Calculated properties

| Compound | Space group | Theory | Result |
|---|---|---|---|
| trigonal Rb2LiCrI6 | P-3m1 | r2SCAN+rVV10 | calculated min. direct gap 1.43 eV |
| Au2MnIn | Fm-3m | r2SCAN | volume per atom 18.0 Å^3/atom |
| cubic RbKNaSb | F-43m | HSEsol | total magnetic moment per atom 0.00 μ_B/atom |
| tetragonal TiV2Si | P42/mmc | PBE | mass density 5.36 g/cc; energy relative to competing phases 94 meV/atom; energy of cohesion 5.56 eV/atom; density of states at the Fermi level 1.67 per eV per atom |